Simulation summary

With HISS, we obtain for an O vacancy with added N near the interface of HfO2 on GaN(0001) (0.8 Å into the amorphous HfO2 from interface 1, the Ga face, (0001), of GaN against HfO2) (remark: one site in one model; includes a wider rearrangement of the stack; a lower structure may be missing; not checked against measurements) a binding energy (positive if bound) relative to a free N atom (charge +2 before and after) of 2.91 eV, a binding energy (positive if bound) relative to a free N atom (Fermi level at the VBM of GaN) of 3.87 eV and a binding energy (positive if bound) relative to a free N atom (Fermi level at mid-gap of GaN) of 4.79 eV. With HISS, we obtain for an As vacancy with added N near the Al2O3/As-terminated GaAs(001) interface (0.7 Å into the GaAs from interface 1, the upper As-terminated (001) face of GaAs against Al2O3) (remark: one site in one model; includes a wider rearrangement of the stack; the defect moves or rebonds away from this site; not checked against measurements) a binding energy (positive if bound) relative to a free N atom (Fermi level at mid-gap of GaAs) of 6.31 eV and a binding energy (positive if bound) relative to a free N atom (Fermi level at the CBM of GaAs) of 5.50 eV. Calculations on a missing O atom with added N near the SiO2/Si(001) interface (model 3) (5.6 Å into the amorphous SiO2 from interface 1) with r2SCAN (remark: one site in one model; not checked against measurements) yield a binding energy (positive if bound) relative to a free N atom (Fermi level at the VBM of Si) of 6.05 eV, a binding energy (positive if bound) relative to a free N atom (Fermi level at mid-gap of Si) of 6.43 eV and a binding energy (positive if bound) relative to a free N atom (Fermi level at the CBM of Si) of 6.81 eV. Calculations on an O vacancy with added N near the interface of amorphous Al2O3 on SnO(001) (2.7 Å into the SnO from interface 1) with HSE06+D3(BJ) (remark: one site in one model; includes a wider rearrangement of the stack; a lower state of another sort isn't counted; not checked against measurements) yield a binding energy (positive if bound) relative to a free N atom (Fermi level at the VBM of SnO) of 3.55 eV, a binding energy (positive if bound) relative to a free N atom (Fermi level at mid-gap of SnO) of 3.91 eV and a binding energy (positive if bound) relative to a free N atom (Fermi level at the CBM of SnO) of 4.28 eV. With HSE06, we obtain for oxygen vacancy with incorporated nitrogen near the interface between amorphous Al2O3 and the amorphous InGa3Zn2O8 beneath it (1.1 Å into the amorphous InGa3Zn2O8 from interface 1) (remark: one site in one model; a lower structure may be missing; the passivant doesn't stay bonded at the defect; includes a wider rearrangement of the stack; an unsure charge correction; not checked against measurements) a binding energy (positive if bound) relative to a free N atom (Fermi level at the VBM of amorphous InGa3Zn2O8) of 7.47 eV. With HISS, we obtain for oxygen vacancy with incorporated nitrogen near the interface between amorphous HfO2 and the amorphous InGaZn4O7 beneath it (0.2 Å into the amorphous HfO2 from interface 1) (remark: one site in one model; the defect moves or rebonds away from this site; a lower structure may be missing; the passivant doesn't stay bonded at the defect; a nearby site is lower; a lower state of another sort isn't counted; includes a wider rearrangement of the stack; not checked against measurements) a binding energy (positive if bound) relative to a free N atom (Fermi level at the VBM of amorphous InGaZn4O7) of 9.11 eV and a binding energy (positive if bound) relative to a free N atom (Fermi level at mid-gap of amorphous InGaZn4O7) of 4.02 eV. Calculations on model 2 of the a-SiO2/a-InGaZnO4 interface with a nearby O vacancy and added N (0.5 Å into the amorphous SiO2 from interface 2) with HSE06 (remark: one site in one model; includes a wider rearrangement of the stack; the passivant doesn't stay bonded at the defect; an unsure charge correction; not checked against measurements) yield a binding energy (positive if bound) relative to a free N atom (Fermi level at the VBM of amorphous InGaZnO4) of 6.37 eV. Calculations on a near-interface V_O–N defect in an a-HfO2/ML MoS2 stack (1.1 Å into the amorphous HfO2 from interface 1) with HISS (remark: one site in one model; the defect moves or rebonds away from this site; a lower structure may be missing; not checked against measurements) yield a binding energy (positive if bound) relative to a free N atom (charge +2 before and after) of 1.13 eV, a binding energy (positive if bound) relative to a free N atom (Fermi level at the VBM of monolayer MoS2) of 2.06 eV, a binding energy (positive if bound) relative to a free N atom (Fermi level at mid-gap of monolayer MoS2) of 1.69 eV and a binding energy (positive if bound) relative to a free N atom (Fermi level at the CBM of monolayer MoS2) of 2.76 eV. Calculations on oxygen vacancy with incorporated nitrogen near the interface between amorphous HfO2 and the amorphous In3GaZn2O8 beneath it (0.5 Å into the amorphous In3GaZn2O8 from interface 1) with r2SCAN (remark: one site in one model; a lower structure may be missing; the passivant doesn't stay bonded at the defect; includes a wider rearrangement of the stack; not checked against measurements) yield a binding energy (positive if bound) relative to a free N atom (Fermi level at the VBM of amorphous In3GaZn2O8) of 5.22 eV. Calculations on (V_O + N) near the interface of amorphous SiO2 with overlying monoclinic HfO2(001) (2.5 Å into the monoclinic HfO2 from interface 1) with HISS (remark: one site in one model; includes a wider rearrangement of the stack; not checked against measurements) yield a binding energy (positive if bound) relative to a free N atom (Fermi level at the VBM of monoclinic HfO2) of 5.28 eV. With HISS, we obtain for an O vacancy with added N near the GeO2/Ge(001) interface (0.4 Å into the amorphous GeO2 from interface 1) (remark: one site in one model; not checked against measurements) a binding energy (positive if bound) relative to a free N atom (charge +1 before and after) of 4.19 eV, a binding energy (positive if bound) relative to a free N atom (charge 0 before and after) of 3.80 eV, a binding energy (positive if bound) relative to a free N atom (charge -1 before and after) of 5.05 eV, a binding energy (positive if bound) relative to a free N atom (Fermi level at the VBM of Ge) of 3.98 eV, a binding energy (positive if bound) relative to a free N atom (Fermi level at mid-gap of Ge) of 4.12 eV and a binding energy (positive if bound) relative to a free N atom (Fermi level at the CBM of Ge) of 4.58 eV. With HISS, we obtain for oxygen vacancy with incorporated nitrogen near the interface between amorphous La2O3 and the amorphous HfO2 beneath it (0.5 Å into the amorphous HfO2 from interface 1) (remark: one site in one model; includes a wider rearrangement of the stack; not checked against measurements) a binding energy (positive if bound) relative to a free N atom (charge +1 before and after) of 4.33 eV.